Simulation summary

GaBP2 (P-4m2), +1.2% biaxial strain in the (110) plane
functional: PBE0
theoretical band gap: 1.60 eV

CoRuTa (P63/mmc)
functional: r²SCAN+rVV10
density of states within about 0.2 eV of the Fermi level: 0.594 states/eV per atom

Cu2AgBa2 (R-3m)
functional: DFT (PBEsol)
elastic constant C11: 50.02 GPa
elastic constant C12: 34.56 GPa
elastic constant C13: 1.92 GPa
elastic constant C33: 27.46 GPa
elastic constant C44: -7.38 GPa
Drude plasma energy (mean over directions): 3.094 eV

BaY (P-3m1)
functional: HSE06 hybrid DFT
density of states within about 0.2 eV of the Fermi level: 1.202 states/eV per atom

FeIr3 (P63/mmc)
functional: HSE06 hybrid DFT
remark: not the ground state
theoretical band gap: 0.00 eV

CV2 (P-3m1), +2% uniaxial strain along [0001]
functional: HSE12
density of states within about 0.2 eV of the Fermi level: 0.297 states/eV per atom
mean Fermi velocity: 2.868 10⁵ m/s
energy relative to the unstrained cell: 6.609 meV/atom
uniaxial stress, positive in tension: 9.590 GPa

Al3AgBa (I4mm)
functional: PET-OMAD-S (machine-learned potential)
volume: 22.7 Å³/atom

BaPdTe2 (I-4m2)
functional: r2SCAN meta-GGA
lowest optical phonon at the zone centre (negative if imaginary): 48.93 cm⁻¹